Calculated properties

Crystal; System; Theory; Remark; Infrared intensity gained (per cell, as that of one line of the same height) [km/mol]
clean Si(001)-2×1; gain peak (mostly the antisymmetric Ge-H stretch of GeH2 bonded to two Ge) in the infrared difference spectrum (after less before, reacting groups only, field normal to the surface, 20 cm-1 line width) of the step Ge2H6(g) → Ge2H5* + H* (at the two atoms of one dimer (bare Si and bare Ge)), 2.4 nm² cell; r²SCAN+rVV10; "not checked against measurements; the product may have lower forms"; 58